compound & system & theory & remark & quadrupole coupling C_Q of ¹⁷O [MHz] & field-gradient asymmetry η \\
\hline
amorphous InGaZnO$_{4}$ quenched at 3 K/ps & O atom (bonded to 1 In, 1 Ga and 1 Zn; 3.38 Å from the defect) at an O vacancy holding two H (charge 0; as two H on metals; the missing O was bonded to 2 In and 1 Ga; nearest metals Ga at 1.9 Å, In at 2.0 Å, In at 2.5 Å, Zn at 3.1 Å and Ga at 3.4 Å) & r2SCAN & such values missed their lab check; a learned potential made the glass & 5.56 & 0.49 \\